Simulation summary

## the gas-phase protolysis SiH3N(CH3)2 + PH3 → CH3N(CH3)SiH2PH2 + H2
ωB97X-D3(BJ) results
length of the new silicon–phosphorus bond in the first reaction product: 2.25 Å
Mayer bond order between the newly bonded Si and P atoms in the first product: 1.05
Hirshfeld charge of Si in the first product: 0.30 e
r(H-H) for the newly formed bond in product 2: 0.76 Å
Mayer bond order of the new H-H bond in the second product: 1.00